DFT results

At the QSGW with the vertex level, Rb2Pd [Fm-3m, cubic] shows a vertex-corrected QSGW band gap of 1.87 eV and a lowest direct QP bandgap (QSGW incl. vertex correction) of 2.06 eV.
According to r²SCAN, LiTi2O3 [P4/mmm, tetragonal] has an enthalpy of formation of -2.66 eV per atom.
According to r²SCAN, a (110)-oriented surface of Ag2AuGe [Pmm2, orthorhombic] has a γ_surf of 0.64 J m-2.
At the r²SCAN level, Ti2AlN MAX phase shows a theoretical density of 4.35 g/cm3, a decomposition energy (negative if stable) of -41 meV/atom, an energy of cohesion of 5.72 eV per atom and a total density of states (TDOS) at EF of 0.46 per eV per atom. As measured, it has a density of 4.25 g/cm³ (211 MAX phase).
At the r²SCAN level, CuAg2Au3 [P4/mmm, tetragonal] shows an enthalpy of formation of -0.07 eV per atom.
According to r²SCAN, BeGa2GeN4 [Pc, monoclinic] has a theoretical density of 5.61 g/cm3, a decomposition energy (negative if stable) of 11 meV/atom and an energy of cohesion of 4.76 eV per atom.
According to HSE, AuSbS2 [P3121, trigonal] has a computed E_gap of 0.69 eV.
According to r2SCAN+rVV10, InGaAl2Sb4 [P-42m, tetragonal] has an enthalpy of formation of -0.21 eV per atom.
According to AMSET without the carriers' screening of phonons (r2SCAN's bands fitted to HSE06's, with spin-orbit coupling), K2GaAlSn4 [P21] (temperature: 900, bands: hse06, carriers: electrons, doping: 19) has a relative contribution of polar optical phonons to electron scattering in the pure crystal at 900 K of 83 %, an intrinsic electron–polar-phonon scattering rate at 900 K of 23.1 per ps and a Seebeck coefficient calculated with AMSET at 900 K and an electron concentration of 10¹⁹ cm⁻³ of -373 μV K⁻¹.
At the r²SCAN level, BeB2S4 [I-4, tetragonal] shows an optical permittivity ε_opt of 6.05, a frequency of the softest optical mode at the Brillouin-zone center of 233 cm^-1, a wavenumber of the highest vibrational mode at the Brillouin zone center with TO–LO splitting of 734 cm^-1 and an average frequency of the IR-active modes of 571 cm^-1.
According to r2SCAN's bands fitted to HSE06's (with spin-orbit coupling), Cs2Pd3SnSe6 [R-3m, rhombohedral] (temperature: 300, bands: hse06, carriers: holes, doping: 19) has an Eg used (HSE06+SOC) of 1.52 eV.
According to r2SCAN, for the best-conducting or the mean polarisation, Li3Y13O10N6 [P4/mmm] has a lowest plasmon energy for the most conductive or the average polarisation of 2.02 eV.
At the AMSET without the carriers' screening of phonons (r2SCAN's bands fitted to HSE06's, with spin-orbit coupling) level, Cu2SiTe3 [Pnnm, orthorhombic] (temperature: 900, bands: hse06, carriers: holes, doping: 19) shows a Fröhlich scattering fraction for holes in the impurity-free crystal at 900 K of 79 %, an intrinsic hole–polar-phonon scattering rate at 900 K of 45.0 per ps and a p-type Seebeck coefficient S (10¹⁹ cm⁻³, 900 K, AMSET) of 405 μV K⁻¹.
At the r2SCAN+rVV10 level, Zn2Sn2Sb3P [C2] shows a compression modulus of 55 GPa.
According to r²SCAN, Cu4CdSn [F-43m] has a compression modulus of 119 GPa.
According to r²SCAN, rock salt ScS [Fm-3m, cubic] has a majority-minus-minority spin polarisation of the current of 0.00 %, a minimum plasma frequency over all directions of 6.71 eV, a largest plasma energy ħω_p along any direction of 6.71 eV, a ρλ figure of merit of 8.6 10⁻¹⁶ Ω m², a minimum ρλ over the transport axes of 8.6 10⁻¹⁶ Ω m² and a resistivity times electron mean free path along the axis where the product is largest of 8.6 10⁻¹⁶ Ω m².